SnPbSeTe (C2) | PBE0 (remark: doubtful: it includes the strain energy of another functional's geometry) | energy of mixing from Pb2SeTe and Sn2SeTe in the Pmm2 structure -4.388 meV/atom